Simulation summary

Task: estimate the DFT (r2SCAN) result for the As_Si defect in low quartz (silicon dioxide) (net spin 0 μB at charge +1 and 1 μB at charge 0) (remark: one charge is never the lowest (negative U); this method missed its lab check).
Answer: charge-state transition level (0/+1) referenced to the VBM 3.41 eV and charge-state transition level (0/+1) under the CBM 3.19 eV

Task: estimate the HISS result for the Os_Zr defect in monoclinic zirconium oxide in P21/c, monoclinic (net spin 3 μB at charge +1 and 2 μB at charge 0) (remark: this method missed its lab check).
Answer: charge-state transition level (0/+1) referenced to the VBM 3.15 eV and charge-state transition level (0/+1) under the CBM 2.98 eV